Computed values

Q: What does DFT-r2SCAN give for B4 Lu1 O12 Sc3 in P-1, #2?
A: The distance to the next valence band is 0.00 eV.